Calculated properties

hybrid DFT (HSE06) predicts that Pd9Ag2Sn [P4/mmm] has a density of states within about 0.4 eV of the Fermi energy of 0.570 states/eV per atom.
HISS predicts that Zr3Te2 [I4/mmm] has a density of states within about 0.4 eV of the Fermi energy of 0.382 states/eV per atom.
DFT-PBEsol predicts that Ta3Mo3C4 [P4mm] has a density of states within about 0.4 eV of the Fermi energy of 0.511 states/eV per atom.
hybrid DFT (HSE06) predicts that the Sn_Sb defect in Sr2PtNSb [P4/mmm] (1 in 6) has a density of states within about 0.4 eV of the Fermi energy of 0.225 states/eV per atom.
DFT (r2SCAN) predicts that WPt6Ag [P4/mmm] has a density of states within about 0.4 eV of the Fermi energy of 0.650 states/eV per atom.
DFT-PBEsol predicts that Ta9Nb2 [C2/m] has a density of states within about 0.4 eV of the Fermi energy of 1.329 states/eV per atom, an isotropic shear modulus μ (Hill approximation) of 67.17 GPa, an aggregate Young's modulus Y (VRH) of 181.5 GPa, a Poisson's ratio (Voigt–Reuss–Hill average) of 0.351, a longitudinal sound velocity vl (polycrystalline) of 4.343 km/s and a polycrystalline shear wave velocity of 2.080 km/s.
DFT-PBEsol predicts that the Ir_i⁰ defect in ordered LaIr2As0.5P1.5 [P-4m2] (30-atom cell) has a density of states within about 0.4 eV of the Fermi energy of 0.418 states/eV per atom.
TASK gives the V_Y⁰ defect in YAuIn [P31m] (27-atom cell) a density of states within about 0.4 eV of the Fermi energy of 0.412 states/eV per atom.
DFT (r2SCAN) gives KAg3Cl6 [Cmmm] a density of states within about 0.4 eV of the Fermi energy of 0.363 states/eV per atom.
DFT (LDA) predicts that Ti8CN4 [P-4m2] has a density of states within about 0.4 eV of the Fermi energy of 0.541 states/eV per atom.
r2SCAN+SOC gives the V_La⁰ defect in La2PtPd5 [Pbam] (32-atom cell) a density of states within about 0.4 eV of the Fermi energy of 0.537 states/eV per atom.
optPBE-vdW gives CrPd5Au6 [Immm] (remark: not the ground state) a density of states within about 0.4 eV of the Fermi energy of 0.740 states/eV per atom, a spin polarization near the Fermi level of 29.80 % and a maximum local spin moment of 3.448 μ_B.